Simulation summary

TaCoB2 in Pnma; r²SCAN; modulus of elasticity in shear 194 GPa; elastic modulus (E) 483 GPa
Hg2(OH)F3·H2O in P21/m; r2SCAN+rVV10; mass density 7.12 g/cm³; atomisation energy per atom 2.93 eV atom⁻¹
La2MgGeO6 in R-3, (11-20) surface, against: GaAs; r²SCAN; VBM depth below vacuum (semi-local functional) 6.65 eV; EA (semi-local DFT) 1.68 eV
Y20Zr9N32 in R32; HSE; atomic volume 14.3 Å3/atom